First-principles data

We ran r2SCAN+D4 on bismuth at the zinc position in orthorhombic Cu2 S4 Si1 Zn1 (Pmn2₁) (site fraction 1/4) and found that its total spin magnetic moment of the cell is 1 μ_B and its maximum local spin moment is 0.295 μ_B.
We ran PBEsol on trigonal C2 Hf2 N1 Ta1(112̄0) surface (P3m1) (d_slab = 4.8 Å) and found that its E_surf is 3.6 J m-2.